Calculated properties

- K3Sc2US6 (space group #12): DFT (r2SCAN) volume 24.6 Å³ per atom
- Ti2RhIr (space group #63): DFT (r2SCAN) volume 15.2 Å³ per atom
- Cs2MnU2Te6 (space group #12): r2SCAN+rVV10 volume 40.5 Å³ per atom
- Fe5B3 (space group #140): DFT (r2SCAN) volume 9.0 Å³ per atom